DFT results

orthorhombic HfSi (space group #62), interstitial C atom (C_i) | r²SCAN + defect scattering theory (remark: not checked against measurements; only the initial slope, as a whole at.% may add far less; spin-orbit coupling would change it) | Δρ0,avg/c in the dilute limit: 60.4 μΩ cm per at.% | Δρ0,a/c in the dilute limit: 58.0 μΩ cm per at.% | dilute-limit defect resistivity per at.% for current along b: 55.0 μΩ cm per at.% | specific residual resistivity along the c axis (dilute limit): 68.1 μΩ cm per at.%
hexagonal Ti5Si3 (space group #193), Ti self-interstitial (Ti_i), with one Si atom displaced off-site | PBEsol + defect scattering theory (remark: not checked against measurements; only the initial slope, as a whole at.% may add far less; less reliable, as a host atom has left its site) | Δρ0,avg/c in the dilute limit: 116 μΩ cm per at.%
hexagonal Al5W (space group #182), W on the Al site (W_Al), crystallographic position 2d, occupied by Al in the ideal crystal | RPBE + defect scattering theory (remark: not checked against measurements; only the initial slope, as a whole at.% may add far less) | Δρ0,avg/c in the dilute limit: 73.4 μΩ cm per at.%
tetragonal Al3Ti (space group #139), off-center substitutional H at the Al site, Al site (2b) in the TiAl3-type structure | LAK + defect scattering theory (remark: not checked against measurements) | Δρ0,avg/c in the dilute limit: 11.2 μΩ cm per at.%
cubic CoSi2 (space group #225), Si-site Fe (Fe_Si) | PBEsol + defect scattering theory (remark: not checked against measurements) | dilute-limit defect resistivity per at.%: 20.6 μΩ cm per at.%
cubic Ag (space group #225), interstitial P atom (P_i) | RPBE + defect scattering theory | dilute-limit defect resistivity per at.%: 10.4 μΩ cm per at.%
orthorhombic ScSi (space group #63), off-center substitutional Si at the Sc site | RPBE + defect scattering theory (remark: not checked against measurements) | Δρ0,avg/c in the dilute limit: 40.5 μΩ cm per at.%
tetragonal MoSi2 (space group #139), Mo-site Ti (Ti_Mo) | PBEsol + defect scattering theory (remark: not checked against measurements; only the initial slope, as a whole at.% may add far less; may not be converged with the cell's size) | Δρ0,avg/c in the dilute limit: 73.2 μΩ cm per at.%
cubic Zr3Al (space group #221), Al vacancy defect (Vac_Al) | PBEsol + defect scattering theory (remark: not checked against measurements) | dilute-limit defect resistivity per at.%: 4.65 μΩ cm per at.%
cubic NiAl (space group #221), Al-site Cr (Cr_Al) | PBEsol + defect scattering theory (remark: not checked against measurements) | dilute-limit defect resistivity per at.%: 6.65 μΩ cm per at.%
cubic Mo3Si (space group #223), interstitial Cl atom (Cl_i) | r²SCAN + defect scattering theory (remark: not checked against measurements; a host atom left its site as it relaxed) | dilute-limit defect resistivity per at.%: 25.1 μΩ cm per at.%
cubic RuAl (space group #221), Ru-site Mo (Mo_Ru) | PBEsol + defect scattering theory (remark: not checked against measurements) | dilute-limit defect resistivity per at.%: 6.11 μΩ cm per at.%